Calculated properties

r²SCAN run on Al2S3 (#9) finished: static dielectric constant = 7.8
vdW-DF-C09 run on TaInO2 (R-3m) finished: density of states within about 0.2 eV of the Fermi level = 0.418 states/eV per atom, mean Fermi velocity = 5.915 10⁵ m/s
GGA-PBEsol run on Ca5SSe4 (#71) finished: volume = 24.7 Å³ per atom
GGA-PBEsol run on MgS3Zn2 (#157) finished: lowest optical phonon at the zone centre (negative if imaginary) = 71.03 cm⁻¹, mean lattice thermal conductivity at 300 K = 13.43 W/(m K), lattice thermal conductivity across the c axis at 300 K = 13.49 W/(m K), lattice thermal conductivity along the c axis at 300 K = 13.29 W/(m K), mean lattice thermal conductivity at 300 K with a single isotope of each element = 13.84 W/(m K)
HSE run on AlBa2Ga3O8 (#1) finished: formation energy = -2.53 eV per atom
GGA-PBEsol run on LaRu2Zn3 (#191) (remark: without LO-TO splitting) finished: highest zone-center phonon frequency = 261 cm⁻¹
MS2 run on rocksalt BrNa (#225) (remark: doubtful: it includes the strain energy of another functional's geometry) finished: formation energy = -1.73 eV per atom [observed: formation enthalpy = -87 kcal/mol (rock salt)]
r²SCAN run on ZnAg (R-3m), on the lattice of AuAg finished: resistivity at 300 K = 9.7 μΩ cm [observed: unstrained ZnAg (phase not stated): resistivity = 6.2 μΩ cm (298 K)]
optB88-vdW run on N2TaZr (#164) finished: volume = 11.7 Å³ per atom
GGA-PBEsol run on Cd2MgSeTe2 (#44) finished: hole mass (harmonic mean over directions) = 0.229 m_e, shear modulus (Hill average) = 13.90 GPa, Young's modulus (Hill average) = 37.63 GPa, Poisson's ratio (Hill average) = 0.354, longitudinal speed of sound in a polycrystal = 3.466 km/s
GGA-PBEsol run on Al3As2Sb (#119), +2.25% (110) biaxial strain, out-of-plane dimension fixed finished: computed smallest direct gap = 0.885 eV
evGW0@r2SCAN run on GeHfO4 (#65), +2% (001) biaxial strain finished: computed smallest direct gap = 3.799 eV
GGA-PBEsol run on BeCd2SSe2 (#156) finished: mean electron effective mass = 0.12 electron masses
GGA-PBEsol run on TiRu2RhAl2 (Cmmm), -1.2% uniaxial strain along [010] finished: lowest optical phonon at the zone centre (negative if imaginary) = 138.3 cm⁻¹
PET-OMat-S (machine-learned potential) run on Ba2SrCa7Mg2 (I4mm) finished: formation energy = 0.00 eV per atom
rVV10 run on Br4PbSr (#10) finished: volume = 35.9 Å³ per atom
PBEsol+U+D4 run on Hg3Se2Te (#156) finished: bulk modulus = 51 GPa
r²SCAN run on B4CO4 (#82) finished: volume = 6.7 Å³ per atom
HSE06+D3(BJ) run on Pt2S6SeSn2Te (#8) finished: bulk modulus = 50 GPa
MS2 run on Cu2InPd (#123) (remark: doubtful: it includes the strain energy of another functional's geometry) finished: formation energy = -0.23 eV per atom
r²SCAN run on AlGaIn2S4 (#1) finished: formation energy = -0.82 eV per atom
rev-vdW-DF2 run on La2PtTe (R-3m) finished: elastic constant C13 = 48.28 GPa, elastic constant C33 = 106.3 GPa, elastic constant C44 = 29.88 GPa, Poisson's ratio (Hill average) = 0.312, longitudinal speed of sound in a polycrystal = 3.523 km/s, transverse speed of sound in a polycrystal = 1.840 km/s
optB86b-vdW run on HgGaAlTe3Se (P1) finished: computed band gap = 0.79 eV
HSE run on CaRuSe6Sr2 (#87) finished: formation energy = -1.25 eV per atom
HSE run on InNi2Sn (#123) finished: volume = 15.2 Å³ per atom
HSE run on GaPO2Se2 (P1) finished: computed smallest direct gap = 3.850 eV
r²SCAN run on CoLaP (#109), -0.8% (001) biaxial strain finished: strain normal to the (001) plane = 0.737 %
HSE run on AlCo2Fe (#225), -3% (001) biaxial strain, out-of-plane dimension fixed finished: lowest optical phonon at the zone centre (negative if imaginary) = 263.0 cm⁻¹
r2SCAN+rVV10 run on GeTi (#187), cell parameters taken from SnGe finished: net magnetic moment = 0.25 μB per atom
HSE run on C2SiV (#31), cell parameters taken from WSiC2 finished: density of states within about 0.2 eV of the Fermi level = 0.093 states/eV per atom, spin polarisation near the Fermi level = 99.92 %, largest spin moment on one atom = 0.967 μB
GGA-PBEsol run on CCuRh2Y (#123) finished: lowest optical phonon at the zone centre (negative if imaginary) = -187.5 cm⁻¹
HSE run on Pt7Ni2 (P-31m), at 2.5 GPa finished: volume = 14.5 Å³ per atom